formula & case & theory & remark & change in the mean binding-energy difference O 1s less Ga 2p (relative to crystalline β-Ga2O3, mean over 6 quenched samples) [eV] & change in the mean binding-energy difference O 1s less Ga 2p (relative to crystalline β-Ga2O3, lowest of 6 quenched samples) [eV] & change in the mean binding-energy difference O 1s less Ga 2p (relative to crystalline β-Ga2O3, highest of 6 quenched samples) [eV] & scatter (1σ) of the change in the mean binding-energy difference O 1s less Ga 2p (over 6 quenched samples) [eV] & change in the mean binding-energy difference O 1s less In 3d (relative to crystalline In2O3, mean over 6 quenched samples) [eV] & change in the mean binding-energy difference O 1s less In 3d (relative to crystalline In2O3, lowest of 6 quenched samples) [eV] \\
\hline
amorphous oxide with a metal composition of In:Ga:Zn = 1:1:4 & free of defects & HSE06 ΔSCF on r2SCAN geometries & such values missed their lab check; a learned potential made the glass & -0.24 & -0.45 & -0.14 & 0.12 & 0.09 & 0.01 \\